{"compound": "Pa₂Pb₂O₇", "space_group": "Fd-3m", "method": "r2SCAN", "formation energy per atom [eV atom⁻¹]": -2.86}
{"compound": "VAl₃O₆", "space_group": "P-1", "method": "r2SCAN+U", "formation energy per atom [eV atom⁻¹]": -3.15}